First-principles data

We ran r²SCAN+U on Bi$_3$CrO$_6$ [P2$_1$/m, No. 11] and found that its formation energy per atom is -1.57 eV per atom.
We ran r²SCAN on KNbO2 [R-3m] and found that its formation energy per atom is -2.30 eV per atom.
We ran r²SCAN on ThPdSn [F$\bar{4}$3m, No. 216] and found that its formation energy per atom is -0.95 eV per atom.
When MnTcBr$_6$ [P$\bar{3}$1m, No. 162] is calculated with r²SCAN+U+rVV10, the formation energy per atom is -0.81 eV per atom.
We ran r²SCAN on LiScAl$_2$O$_5$ [Cmcm, No. 63] and found that its formation energy per atom is -3.24 eV per atom.
When elpasolite Cs$_2$KCrF$_6$ is calculated with r²SCAN+U+rVV10, the formation energy per atom is -3.18 eV per atom.
When CaMnTc2O6 [Pmn21, No. 31] is calculated with r²SCAN+U, the formation energy per atom is -2.18 eV per atom.
We ran r²SCAN+rVV10 on Na2PdC2 [P-3m1] and found that its formation energy per atom is 0.00 eV per atom.
When Ba$_2$MgBr$_6$ [Fm$\bar{3}$m, No. 225] is calculated with PBE, the formation energy per atom is -1.89 eV per atom.
When lanarkite-type Pb$_2$O(SeO$_4$) is calculated with r²SCAN, the formation energy per atom is -1.12 eV per atom.
We ran r²SCAN on GdRh$_3$B$_2$ [P6/mmm, No. 191] and found that its formation energy per atom is -0.75 eV per atom.
When LaTiO$_3$ [Imma, No. 74] is calculated with r²SCAN, the formation energy per atom is -3.51 eV per atom.
We ran HSEsol on TlGaSe2 [I4/mcm] and found that its formation energy per atom is -0.65 eV per atom.
When Mg$_2$TaNi$_3$ [P$\bar{3}$m1, No. 164] is calculated with r²SCAN, the formation energy per atom is -0.15 eV per atom.
When LaBiNi$_2$O$_6$ [R3, No. 146] is calculated with r²SCAN+U, the formation energy per atom is -1.82 eV per atom.
When Li$_3$Sc$_2$CuGa$_2$ [I$\bar{4}$2d, No. 122] is calculated with r²SCAN, the formation energy per atom is -0.35 eV per atom.